ZrSiC2 [P3m1, trigonal] (P3m1 order with 25% unlike pairs) was studied in rSCAN (remark: doubtful: it includes the strain energy of another functional's geometry), where its energy relative to the ordered P63mc structure equals -36.18 meV/atom.